First-principles data

GaNiY (Pnma, no. 62), r²SCAN meta-GGA geometry, axes labelled c, a, b from longest to shortest; r²SCAN; areal ballistic conductance for transport normal to the (111) plane: 0.505 ×10¹⁵ S/m²
hydroxylated SiO₂(101) in the α-cristobalite phase with 4.9 single (Q³) silanol sites per nm², reaction O-H* + Ru(EtCp)2 → O-Ru(EtCp)* + EtCpH (Ru(EtCp)2 = bis(ethylcyclopentadienyl)ruthenium) at a full inhibitor layer of (dimethylamino)trimethylsilane (bound by SiMe3(NMe2) + H* → SiC3H9* + C2H7N; 2.5 per nm²), surface cell area 1.63 nm², p = 10 Pa; transition-state theory on rev-vdW-DF2//r2SCAN+rVV10 (remark: not checked against measurements; a higher saddle may lie on the way; with estimated vibrations); activation energy of the reaction from the adsorbed state, from the local Arrhenius slope at 250 °C: 3.81 eV; decadic logarithm of the rate coefficient in s⁻¹ for reaction out of the adsorbed state at 250 °C: -25.6; log10(k_rev/s⁻¹) at 250 °C: 7.0; base-10 logarithm of the reactive sticking coefficient, 250 °C: -39.6
antiparallel BL HfSe₂ in the AbC AcB → AbC BaC sliding transition, vertical pressure Pz = 2 GPa, site labels in bottom-up order, uppercase anions; r2SCAN+rVV10 (remark: not checked against measurements); 2D stiffness coefficient C11 of a single layer: 78.9 N/m; 2D stiffness coefficient C12 of a single layer: 14.5 N/m
monoclinic zirconium oxide (P2₁/c, no. 14), N–vacancy pair moving on the O sublattice, path: the lowest for long-range travel along one line, charge -1; r²SCAN (remark: a rival form or path lies close; not checked against measurements); migration volume ΔVm = ∂Em/∂P: -2.7 Å3; strain derivative of the migration barrier for biaxial strain in the (001) plane (tensile positive): 7 meV/%; slope of the hopping barrier versus tensile strain for uniaxial loading along [100]: 19 meV/%
amorphous InGaZnO4 of low density (4.75 g/cm³), O atom (bonded to 2 In and 1 Ga; 3.99 Å from the defect) at an O vacancy holding two H (charge +2; as one H on metal and a hydroxyl; the missing O was bonded to 1 Ga and 2 Zn; nearest metals Ga at 1.8 Å, Zn at 2.5 Å, Zn at 2.8 Å, In at 3.1 Å and Ga at 3.7 Å); r²SCAN (remark: not checked against measurements; a learned potential made the glass; without the cell's charged background, about 0.2 eV higher per unit of positive charge; with the core hole its sign may differ); O 1s BE shift (initial state only) vs. mean O BE of the defect-free film: -0.08 eV; initial-state oxygen 1s core-electron binding energy minus that of the same atom without the defect: 0.09 eV
bare C54-TiSi₂(001) vs. a-SiO₂ (4.1 OH/nm²), initial uptake of bis(cyclopentadienyl)dihydridomolybdenum with no inhibitor, at 10 Pa precursor; transition-state theory on optB88-vdW//r2SCAN+rVV10 (no better than guessing on published processes) (remark: r2SCAN+rVV10 missed its lab check on sticking probabilities; first steps on ideal surfaces, not a film's selectivity; one patch of a glass that a learned potential made; the slab has a lower form; this approach missed its lab check on selectivity; uptake on SiO2 may be too high; uptake on TiSi2(001) may be too high); log₁₀(r(TiSi₂(001))/r(SiO₂)), T = 350 °C: 3.4
individual Cu atom on a free-standing 1H-MoS₂ membrane with a single-atom Mo vacancy; rev-vdW-DF2 on r2SCAN+rVV10 geometries (remark: the same calculation in r2SCAN+rVV10 missed its lab check; the saddle is unconfirmed); ETS (through-sheet penetration, free atom = 0): -4.73 eV; transition-state energy for passing through the sheet, relative to an adatom on the pristine sheet: -3.37 eV
amorphous In-Zn-O with In:Zn = 1:2, O atom (neighbours Zn at 1.86 Å (which has 3 O), Zn at 1.90 Å (4 O), Zn at 1.94 Å (4 O); 3.28 Å from the defect) at an O vacancy (charge 0; the missing O was bonded to 1 In and 3 Zn; nearest metals In at 1.3 Å, Zn at 1.7 Å, Zn at 2.4 Å, Zn at 2.6 Å and Zn at 3.5 Å); r²SCAN (remark: not checked against measurements; a learned potential made the glass; with the core hole its sign may differ); O 1s BE shift (initial state only) vs. mean O BE of the defect-free film: -0.37 eV; initial-state oxygen 1s core-electron binding energy minus that of the same atom without the defect: -0.36 eV